First-principles data

PBEsol+DMFT at 600 K with a fixed double counting, paramagnetic run on OsMn (Pnma), double counting: fixed, kelvin: 600 finished: energy gap from paramagnetic DMFT = 0.0 eV, ratio of the DMFT effective mass to the band mass = 1.9, coefficient of the T-linear electronic heat capacity per formula unit in DMFT = 9.8 mJ/(mol K²), largest long-lived local moment along one axis in paramagnetic DMFT = 1.0 Bohr magnetons, largest DMFT instantaneous local moment m_inst along the spin quantisation axis = 2.36 Bohr magnetons
GGA-PBE run on cubic ReO3(110) slab finished: work function φ = 6.41 eV; vs experimental value: ReO3 (Pm-3m): work function = 6.75 eV (film, polycrystalline)
a study of an altermagnet's splitting in HSE06 (with r²SCAN+U's k-mesh correction) run on orthorhombic VCrO4 (Cmcm) finished: HSE06-calculated average altermagnetic (AM) splitting of opposite-spin bands = 0.025 eV
r²SCAN+rVV10 run on TiZnCu2Se4 (I-4) finished: shear modulus μ = 19 GPa, modulus of elasticity = 53 GPa